Calculated properties

| Formula | System | Theory | Remark | Mean energy of the minority-spin Mo d level in the conduction band (above the valence band edge) [eV] | Bottom of the minority-spin Mo d level in the conduction band (above the valence band edge) [eV] | Top of the minority-spin Mo d level in the conduction band (above the valence band edge) [eV] | Filling of the minority-spin Mo d level in the conduction band [%] | Share on Mo of the minority-spin Mo d level in the conduction band [%] |
|---|---|---|---|---|---|---|---|---|
| In2O3 (Ia-3) with Mo on 1.56% of the In sites (4.8×10²⁰ cm⁻³) | periodic array of neutral dopants, site beside 6 O, at the undoped r2SCAN lattice, site symmetry -3, no spin-orbit coupling | DFT (r2SCAN) | not checked against measurements; another form is close in energy, and other methods may prefer it; dopant states pin the Fermi level, so the carrier count is an estimate | 4.57 | 4.43 | 4.66 | 0.0 | 55 |